Simulation summary

compound; functional; vertical distance across the interface [Å]
CoAl(110) on SiC(11−20) (4H structure); r²SCAN+rVV10; 1.77
Rh (111)/spinel-structured MgGa2O4 (001); r²SCAN+rVV10; 2.25
Pt (111)/bixbyite-structured Sc2O3 (110); r²SCAN+rVV10; 2.06
Ta(110) on TiO2(101) (rutile structure); r²SCAN+rVV10; 1.43
Ag (111)/rutile-structured MgF2 (101); r²SCAN+rVV10; 2.48
Cu (111)/fluorite-structured SrF2 (110); r²SCAN+rVV10; 2.50
Ag(111) on HfO2(100) (polar orthorhombic hafnia structure); r²SCAN+rVV10; 2.21
Ca (001)/orthorhombic perovskite-structured LaScO3 (100); r²SCAN+rVV10; 1.64
Ag (001)/K2NiF4-structured Sr2TiO4 (001); r²SCAN+rVV10; 2.65
Pt (001)/zabuyelite-structured Li2CO3 (001); r²SCAN+rVV10; 2.44
Ca (001)/Ga2O3 (100) (β-gallia type); r²SCAN+rVV10; 1.07
Rh(001) on MoO2(100) (tugarinovite structure); r²SCAN+rVV10; 1.62
Hf (0001)/ZrO2 (210) (polar orthorhombic hafnia type); r²SCAN+rVV10; 0.82
CuPd (110)/Ga2O3 (010) (β-gallia type); r²SCAN+rVV10; 2.00
Y (0001)/fluorite-structured BaF2 (111); r²SCAN+rVV10; 2.10
CoAl (110)/rock salt-structured KCl (110); r²SCAN+rVV10; 2.53